crystal & space group & method & remark & result \\
\hline
Na2InGaTe4 & I-4 & PET-OMAD-S (machine-learned potential) & - & Hill-averaged shear modulus G$_H$ 4.02 GPa; E$_{Hill}$ 11.35 GPa; c$_{11}$ 39.42 GPa; c$_{12}$ 19.92 GPa; c$_{13}$ 20.26 GPa; c$_{33}$ 18.24 GPa \\
cubic ruthenium rhodium phosphide (RuRhP) & F$\bar{4}$3m & SevenNet-l3i5 (machine-learned potential) & - & Hill-averaged shear modulus G$_H$ 55.54 GPa; E$_{Hill}$ 155.3 GPa; c$_{11}$ 401.7 GPa; c$_{12}$ 180.0 GPa; c$_{44}$ 33.60 GPa; ν (Hill average) 0.398 \\
rhombohedral intermetallic CaPtAuIn & R3m & SevenNet-l3i5 (machine-learned potential) & - & Hill-averaged shear modulus G$_H$ 20.12 GPa; E$_{Hill}$ 54.88 GPa; c$_{11}$ 123.5 GPa; c$_{12}$ 87.26 GPa; c$_{13}$ 42.41 GPa; c$_{33}$ 69.17 GPa \\
hexagonal intermetallic MoNi$_2$ & P6/mmm & EAM (force field) & - & Hill-averaged shear modulus G$_H$ 48.42 GPa; E$_{Hill}$ 129.2 GPa; c$_{11}$ 222.5 GPa; c$_{12}$ 102.7 GPa; c$_{13}$ 65.63 GPa; c$_{33}$ 256.0 GPa \\
orthorhombic barium iron oxide (Ba$_2$FeO$_3$) & Immm & PET-OMat-S (machine-learned potential) & - & Hill-averaged shear modulus G$_H$ 36.53 GPa; E$_{Hill}$ 94.08 GPa; ν (Hill average) 0.288; v$_L$ (polycrystal) 4.617 km s⁻¹; polycrystalline transverse sound velocity 2.520 km s⁻¹; θ$_D$^el 318.0 K \\
RbLiTeF6 & P312 & PBEsol & - & Hill-averaged shear modulus G$_H$ 6.93 GPa; E$_{Hill}$ 18.88 GPa; c$_{11}$ 35.23 GPa; c$_{12}$ 25.28 GPa; c$_{13}$ 14.72 GPa \\
rhombohedral Al$_2$Ga$_5$PAs$_6$ & R3m & PET-OMAD-S+D3(BJ) (machine-learned potential) & - & Hill-averaged shear modulus G$_H$ 37.83 GPa; E$_{Hill}$ 96.70 GPa; c$_{11}$ 132.1 GPa; c$_{12}$ 47.20 GPa; c$_{13}$ 38.46 GPa; c$_{33}$ 140.8 GPa \\
monoclinic MgKBO$_3$ & C2/c & SevenNet-0 (machine-learned potential) & - & Hill-averaged shear modulus G$_H$ 35.42 GPa; E$_{Hill}$ 90.85 GPa; ν (Hill average) 0.283; v$_L$ (polycrystal) 6.462 km s⁻¹; polycrystalline transverse sound velocity 3.557 km s⁻¹; θ$_D$^el 514.4 K \\
tetragonal Na$_4$Rb$_2$KCsTe$_4$ & I4mm & PBEsol & - & Hill-averaged shear modulus G$_H$ 8.50 GPa; E$_{Hill}$ 21.88 GPa; c$_{11}$ 29.76 GPa; c$_{12}$ 7.95 GPa; c$_{13}$ 13.27 GPa \\
monoclinic Sn$_2$Ge$_2$S$_3$Se & Cm & SevenNet-l3i5 (machine-learned potential) & doubtful: it relaxed to a cell whose proportions differ from the given one's by over 8% & Hill-averaged shear modulus G$_H$ 12.93 GPa; E$_{Hill}$ 34.11 GPa; ν (Hill average) 0.320; v$_L$ (polycrystal) 3.227 km s⁻¹; polycrystalline transverse sound velocity 1.662 km s⁻¹; θ$_D$^el 190.1 K \\
tetragonal GaAg$_2$BS$_4$ & I$\bar{4}$ & PET-OMAD-S (machine-learned potential) & - & Hill-averaged shear modulus G$_H$ 22.10 GPa; E$_{Hill}$ 60.84 GPa; c$_{11}$ 111.9 GPa; c$_{12}$ 73.12 GPa; c$_{13}$ 69.75 GPa; c$_{33}$ 95.00 GPa \\
orthorhombic Al$_4$AsSb$_3$ & Pmm2 & PBEsol & - & Hill-averaged shear modulus G$_H$ 31.10 GPa; E$_{Hill}$ 79.03 GPa; ν (Hill average) 0.271; H$_V$ (empirical estimate) 4.696 GPa; v$_L$ (polycrystal) 4.887 km s⁻¹ \\
tetragonal iron cobalt germanide (Fe$_2$CoGe) & P4/mmm & r2SCAN & doubtful & Hill-averaged shear modulus G$_H$ 68.94 GPa; E$_{Hill}$ 177.7 GPa; c$_{11}$ 175.6 GPa; c$_{12}$ 117.1 GPa; c$_{13}$ 112.1 GPa; c$_{33}$ 241.8 GPa \\
Cu2CoSiS4 & Pc & PET-OMat-S (machine-learned potential) & not the ground state & Hill-averaged shear modulus G$_H$ 32.49 GPa; E$_{Hill}$ 85.48 GPa; ν (Hill average) 0.315; v$_L$ (polycrystal) 5.510 km s⁻¹; polycrystalline transverse sound velocity 2.862 km s⁻¹; θ$_D$^el 364.4 K \\
tetragonal LaVO4 & I41/amd & PBEsol & - & Hill-averaged shear modulus G$_H$ 34.83 GPa; E$_{Hill}$ 95.01 GPa; c$_{11}$ 199.1 GPa; c$_{12}$ 38.46 GPa; c$_{13}$ 78.01 GPa \\
monoclinic Ga$_3$Cd$_3$Sb$_3$Se$_2$S & Cm & MACE-MPA-0 (machine-learned potential) & - & Hill-averaged shear modulus G$_H$ 19.42 GPa; E$_{Hill}$ 50.89 GPa; maximum zone-centre phonon frequency ω$_{max}$ of the modelled cell 256.9 cm-1; mixing energy relative to CdGaSbSe and CdGaSbS in the R3m structure -1.558 meV/atom; ν (Hill average) 0.311; v$_L$ (polycrystal) 3.680 km s⁻¹ \\